Calculated properties

At the r2SCAN level, Li2InAlSeS3 [Cm, #8] shows a highest Gamma-point phonon wavenumber of the calculated cell of 451.2 1/cm and an energy of mixing ΔE_mix (reference states: Li2InAlSe4 and Li2InAlS4, both in space group I-42m) of 3.085 meV atom⁻¹.
At the HSE06 level, In2WO6 [P-31m, #162] shows a highest Gamma-point phonon wavenumber of the calculated cell of 854.9 1/cm.
At the MACE-MPA-0 (machine-learned potential) level, Ti2WAl3 [P2/m, #10] shows a highest Gamma-point phonon wavenumber of the calculated cell of 322.6 1/cm.
According to r2SCAN, Cs6OTeS [P3m1] has a highest Gamma-point phonon wavenumber of the calculated cell of 230.2 1/cm.